Computed values

[RPBE] Zn at the Σ7 twist grain boundary on the (111) plane of fcc Cu, areal solute density 1/1.16 nm⁻² (remark: the same calculation in r2SCAN missed its lab check): solute segregation energy to the lowest-energy site from a substitutional site in bulk Cu (negative if bound) = -0.05 eV